- Cd3 Mg1 S2 Se1 Te1 (Pm, no. 6): GGA-PBEsol volume 27 Å³/atom
- Cu3Au-type VIr3: PBEsol+DMFT largest lasting moment of a d shell in the paramagnet 0.133 μB, largest instantaneous moment of a d shell 1.816 μB, mass enhancement of the quasiparticles 1.091